DFT results

compound	space group	method	remark	calculated onset above band gap [eV]	onset of direct absorption at 10 per μm [eV]	direct absorption at 589 nm [per μm]	efficiency of an ideal solar cell 0.5 μm thick by direct absorption [%]
Li2Ni3GaO8	C2/m	r2SCAN+U shifted to the HSE06 gap	-	0.59	3.49	0.00	10.8
Li2ScPuSe4	P2/m, #10	r2SCAN shifted to the HSE06 gap	-	0.31	2.32	6.6	24.1
Tl3Ge2Br7	I4/mmm, #139	r2SCAN+rVV10 shifted to the HSE06 gap	-	0.01	1.97	11	32.8
YAgS2	I41md	r2SCAN shifted to the HSE06 gap	-	1.35	3.57	0.00	1.3
indium sulfide	Fddd, #70	r2SCAN shifted to the HSE06 gap	-	0.25	2.90	1.2	18.1
BaOsCl6	R-3m, #166	r2SCAN+rVV10 shifted to the HSE06 gap	-	0.03	2.61	0.00	15.0
CaCu2(P2O7)2	P-1, #2	r2SCAN shifted to the HSE06 gap	-	0.07	2.34	0.00	16.9
Ca2V3O8	C2/m	r2SCAN+U shifted to the HSE06 gap	-	0.33	3.10	0.00	6.6
Mg5Te4Se	P3m1, #156	r2SCAN+rVV10 shifted to the HSE06 gap	-	0.33	4.37	0.00	3.9
Li3Cr2TiS6	C2/m, #12	r2SCAN shifted to the HSE06 gap	-	0.22	1.98	13	22.3
Cs3InSb2	Ibam, #72	r2SCAN+rVV10 shifted to the HSE06 gap	-	0.23	1.87	15	26.2
Ba5P2O2	Ima2, #46	r2SCAN+rVV10 shifted to the HSE06 gap	-	0.09	2.34	3.8	22.2
Ac2BiIrO8	P-1	r2SCAN shifted to the HSE06 gap	-	0.05	2.50	0.00	15.0
NiPtTeO6	P42nm, #102	r2SCAN+U shifted to the HSE06 gap	-	0.74	3.45	0.00	5.0
CaReO3	Imm2, #44	r2SCAN shifted to the HSE06 gap	-	0.01	3.00	0.00	15.3
YTaPt2Sn2	Pmn21, #31	r2SCAN shifted to the HSE06 gap	-	0.58	1.97	28	17.7
Li4NiPtO6	C2, #5	r2SCAN+U shifted to the HSE06 gap	-	0.26	2.56	0.00	11.4
CeNdBr5	P21/m, #11	r2SCAN+rVV10 shifted to the HSE06 gap	4f levels left out	0.44	1.24	3.8	16.6
indium diiodide	Pnna, #52	r2SCAN+rVV10 shifted to the HSE06 gap	-	0.52	3.02	0.00	8.8
AuAlTe2	Pccm, #49	r2SCAN+rVV10 shifted to the HSE06 gap	-	0.54	3.10	1.6	14.4
Ca4BiS2	Cmcm, #63	r2SCAN+rVV10 shifted to the HSE06 gap	-	0.23	1.18	9.1	18.0
MnTaMoO6	P42nm	r2SCAN+U shifted to the HSE06 gap	-	0.12	2.13	6.9	22.6
Mg2Ga2S5	P-3m1	r2SCAN+rVV10 shifted to the HSE06 gap	-	0.73	4.17	0.00	6.4
Mg14TiVO16	Pmmm, #47	r2SCAN+U shifted to the HSE06 gap	-	1.50	3.77	0.0095	1.2